| crystal | symmetry | case | functional | remark | result |
|---|---|---|---|---|---|
| VPdPtAu | P4mm | - | r2SCAN | - | abs(C$_Q$) for Au 86.6 MHz; highest-frequency Au NQR line 43.5 MHz |
| CsMn(CN)$_3$ | Fm-3m | 600 K | r2SCAN | - | four-phonon scattering as a percentage of all scattering of heat-carrying phonons 34; coherence contribution to lattice thermal conductivity in percent 22 |
| La3SbN | Cmmm | - | r2SCAN+rVV10 | - | main component V$_{zz}$ of the EFG tensor at Sb -2.84 ×10²¹ V/m²; (V$_{xx}$ − V$_{yy}$)/V$_{zz}$ at the Sb site 0.73; abs(C$_Q$) for Sb 37.3 MHz; highest-frequency Sb NQR line 10.3 MHz; main component V$_{zz}$ of the EFG tensor at N -1.07 ×10²¹ V/m²; (V$_{xx}$ − V$_{yy}$)/V$_{zz}$ at the N site 0.15 |
| Hf$_4$FeSi | P4/mcc | - | r2SCAN + spin-orbit coupling | - | orbital moment per Hf atom (M ∥ c) -0.014 μ_B; μ$_{orb}$ of Hf (spins ∥ a) -0.028 μ_B; μ$_{orb}$ of Fe (spins ∥ a) 0.027 μ_B |
| film of R-3m CuCrO$_2$(1-102) on P4/nmm PbBrF(001) | - | - | r2SCAN+rVV10 with HSE06 band edges | - | barrier height for electrons going from PbBrF to CuCrO$_2$ 2.23 eV |
| YFe2Ga2B | P4/mmm | - | r2SCAN | With all its spins parallel, the crystal lies 59 meV per spin above this order in r2SCAN, which is far more than in the model. So its spins don't follow the model, and none of these values can be relied on | Curie–Weiss temperature 67 K |
| Ba$_2$CoN$_2$ | I4/mmm | - | r2SCAN | - | electron effective mass 2.00 mₑ |
| CsAgCo$_2$Cl$_8$ | P1 | - | r2SCAN+U+rVV10 shifted to the HSE06 gap | - | real part of the complex refractive index at 589 nm 0.86; absorption coefficient at 589 nm from direct transitions 35 per μm |
| amorphous LaAlO3 | - | interstitial Au, mean over sites | HSE06 | this method missed its lab check; a learned potential made the glass; often inside a band | ε$_{vert}$(+1→+2) − E$_{VBM}$ -0.31 eV; E$_c$ − E$_{vert}$(+1→+2) 5.56 eV |
| Y2WIr3 | P63/mmc | - | r2SCAN | - | abs(C$_Q$) for Ir 277 MHz; highest-frequency Ir NQR line 147 MHz |
| Sc$_6$IrGa$_3$ | P2$_1$/m | Mössbauer signal from 193Ir nuclei | r2SCAN | - | QS(Ir) -1.99 mm/s; main component V$_{zz}$ of the EFG tensor at Ir -12.2 ×10²¹ V/m²; (V$_{xx}$ − V$_{yy}$)/V$_{zz}$ at the Ir site 0.57 |
| tellurantimony (Sb$_2$Te$_3$) | - | free carriers (electrons) | r2SCAN + spin-orbit coupling | The undoped crystal's own electrons and holes change the coefficient by 10 μV/K or more up to 10¹⁸ per cm³ at 300 K, up to 10¹⁹ at 600 K and up to 10²⁰ at 900 K, and the second set's often at heavier doping and lower temperature too. Those values, of which some even have their sign reversed, hang on the gap, and on giving electrons and holes the same relaxation time. r2SCAN usually makes a gap too narrow. HSE06 gives these bands a gap of 0.04 eV | largest ratio of power factor to scattering time at 600 K 52 ×10¹⁰ W/(m K² s); largest ratio of power factor to scattering time at 900 K 100 ×10¹⁰ W/(m K² s) |
| CoNi5Pt6 | Cmmm | - | r2SCAN | - | mean Bader charge on cobalt atoms 0.67 e; mean Bader charge on nickel atoms 0.42 e; mean Bader charge on platinum atoms -0.46 e |
| TcOs | P-6m2 | Mössbauer signal from 189Os nuclei | r2SCAN | - | Os Mössbauer quadrupole coupling constant e²qQ -3.58 mm/s; main component V$_{zz}$ of the EFG tensor at Os -5.03 ×10²¹ V/m²; (V$_{xx}$ − V$_{yy}$)/V$_{zz}$ at the Os site 0.00 |
| Bi$_3$AsTe$_6$ | R3m | holes in the valence band | HSE06 + spin-orbit coupling | - | thermoelectric power at 900 K and a carrier density of 1e+18 cm⁻³ -9 μV K⁻¹; thermoelectric power at 900 K and a carrier density of 1e+19 cm⁻³ 17 μV K⁻¹; thermoelectric power at 900 K and a carrier density of 1e+20 cm⁻³ 147 μV K⁻¹; thermoelectric power at 900 K and a carrier density of 1e+21 cm⁻³ 92 μV K⁻¹ |
| ordered Hf$_{0.5}$Ti$_{0.5}$O$_2$ | P-1 | substitutional Nb impurity at the Ti site (Nb$_{Ti}$), at the chemical potential limit most favorable to the defect | r2SCAN with HSE06 band edges | - | defect formation energy at the valence band maximum (q = +1) -3.42 eV; defect formation energy at the valence band maximum (q = 0) 0.70 eV |
| Cr$_3$FeRh$_4$ | I4/mmm | - | r2SCAN + spin-orbit coupling | - | magnetic anisotropy energy density -1.40 MJ/m³; magneto-crystalline anisotropy energy E$_{MCA}$ -0.23 meV per magnetic atom |
| KV(SO4)2 | C2/m | at 300 K | r2SCAN+U | - | lattice thermal conductivity 2.0 W m⁻¹ K⁻¹; isotopically pure lattice thermal conductivity 2.0 W m⁻¹ K⁻¹; lattice thermal conductivity at a crystallite size of 100 nm 1.8 W m⁻¹ K⁻¹; phonon thermal diffusivity 1.0 mm²/s; heat-capacity-weighted mean anharmonic linewidth relative to frequency (%) 3.3 |
| C4H5LiO2 | C2/c | holes | HSE06 + spin-orbit coupling | - | thermoelectric power at 600 K and a carrier density of 1e+21 cm⁻³ 115 μV K⁻¹ |
| La$_3$GaN | Cmcm | - | r2SCAN+rVV10 | - | ρλ along the worst axis 51.5 ×10⁻¹⁶ Ω m² |
| K$_6$Au$_2$HgO | C2/m | - | r2SCAN | - | main component V$_{zz}$ of the EFG tensor at Au -10.8 ×10²¹ V/m²; (V$_{xx}$ − V$_{yy}$)/V$_{zz}$ at the Au site 0.51; abs(C$_Q$) for Au 143 MHz; highest-frequency Au NQR line 74.7 MHz; main component V$_{zz}$ of the EFG tensor at Hg -20.9 ×10²¹ V/m²; (V$_{xx}$ − V$_{yy}$)/V$_{zz}$ at the Hg site 0.35 |
| KFeCr2O7(O2) | P21/m | - | r2SCAN + spin-orbit coupling | - | Fe orbital moment for magnetization along [201] 0.022 μ_B; Fe orbital moment for magnetization along [3 0 −4] 0.015 μ_B |
| BaAlF$_6$ | Fm-3m | - | r2SCAN | - | mean Ba Bader volume 26.7 Å3; mean Al Bader volume 3.0 Å3; mean F Bader volume 16.9 Å3 |
| CaY12Co6 | Im-3 | - | r2SCAN | - | number of electrons per f.u. not assigned to any atom 0.52 |